First-principles data

| Compound | Symmetry | System | Method | Result |
|---|---|---|---|---|
| NiNbP8 | P-31c | wavelength: 633, thickness: 10 | PBEsol, from the optical spectrum | intraband plasma frequency 2.86 eV |
| ScLiTe2 | R-3m | temperature: 600, bands: hse06, carriers: electrons, doping: 19 | AMSET without the carriers' screening of phonons (r²SCAN's bands fitted to HSE06's, with spin-orbit coupling) | AMSET thermopower at n = 10¹⁹ cm⁻³ and T = 600 K -414 μV/K |
| Cu2Cs2GeS4 | C222 | - | rev-vdW-DF2 | atomic volume 26.3 Å3/atom |
| Al4PbBaO8 | Imm2 | - | a calculation of effective masses (r²SCAN on HSE06's structure, without spin-orbit coupling) | average hole effective mass 5.46 m₀; conduction-band density of states effective mass 1.79 m₀; m*e along the lightest axis 0.82 m₀; heaviest principal electron mass 1.48 m₀; interband spacing to the next-higher band at the electron band edge 0.95 eV; hole DOS mass 8.84 m₀ |